DFT results

| Formula | Space group | System | Functional | Remark | CBM effective mass [m0] |
|---|---|---|---|---|---|
| MnPS3 | C2/m | +1.5% uniaxial strain along [010], other dimensions held | LDA | - | 1.38 |
| TiSiC2 | P3m1 | - | LAK | doubtful | 1.54 |
| InAl3P4 | Pm | at 0.5 GPa | GLLB-SC | - | 0.33 |
| Ga2Al3Sb5 | Imm2 | -2.25% biaxial strain in the (100) plane, other dimensions held | r²SCAN | doubtful | 0.17 |
| defect chalcopyrite CdAl2Te4 | - | - | LDA | - | 0.30 |
| HfGe2TiO8 | C2/m | (010) biaxial strain, ε∥ = +2%, ε⊥ = 0 | GLLB-SC | - | 0.53 |
| La2ScAlO6 | P4/mmm | - | r²SCAN | - | 0.64 |
| Sr2MgSn2O7 | P-421m | - | PBE+D3(BJ) | - | 0.40 |
| Cd4SSeTe2 | Pm | at 2 GPa | PW91 | - | 0.06 |
| SrSi6N8 | Imm2 | - | GLLB-SC | - | 1.57 |
| KLaTi2O6 | Amm2 | - | PBE | - | 1.01 |
| Mg6ZnO7 | R-3m | (0001) biaxial strain, ε∥ = +2.4%, ε⊥ = 0 | PBE | - | 0.38 |